Simulation summary

bulk self-diffusion of copper; RPBE (remark: the same calculation in r2SCAN missed its lab check); overall diffusion activation energy (migration plus any defect formation) 1.69 eV